Calculated properties

At the r²SCAN level, tungsten atom in place of scandium at the Σ5 [001](310) symmetric tilt grain boundary in L12 Al3Sc (one solute per 1.06 nm² of GB, occupying the Sc site that is most compressed) (remark: not checked against measurements) shows an energy change on moving the solute from a substitutional site in bulk Al3Sc to the segregation site of -0.21 eV.